First-principles data

Calculations on TaW2BP2 [Amm2] with DFT-PBE yield an average volume per atom of 13.6 Å3/atom.